{"formula": "monoclinic MoW2Ta2S10", "sg": "Cm", "case": "nanosheet, 1 layer", "xc": "r2SCAN+D3(BJ)", "ionization potential [eV]": 5.94}
{"formula": "GeSi2", "sg": "Pmna", "case": "(001) surface, 5.5 Å film, hydrogen-capped", "xc": "N12", "ionization potential [eV]": 4.89}
{"formula": "orthorhombic SnLiBr3", "sg": "Cmc2_1", "case": "nanosheet, 1 layer", "xc": "HSE06 hybrid DFT", "ionization potential [eV]": 6.96}
{"formula": "orthorhombic InBiSe3", "sg": "Pnma", "case": "(100) surface plane, 9.8 Å film", "xc": "HSE06 hybrid DFT", "ionization potential [eV]": 6.51}
{"formula": "tetragonal KRb4I5", "sg": "I4/mmm", "case": "(100) surface plane, 10.2 Å film", "xc": "N12", "ionization potential [eV]": 4.98}
{"formula": "Li2TeI6", "sg": "R-3", "case": "sheet, 2 layers", "xc": "r2SCAN+rVV10+SOC", "ionization potential [eV]": 6.43}
{"formula": "Pb2CaO2Cl2", "case": "nanosheet", "xc": "r2SCAN meta-GGA", "ionization potential [eV]": 6.39}
{"formula": "SnPb2S3", "case": "film, in (100) orientation,, about 8 Å thick ({110} on the underlying cubic axes), with Hg for the outermost Pb", "xc": "rVV10", "ionization potential [eV]": 5.22}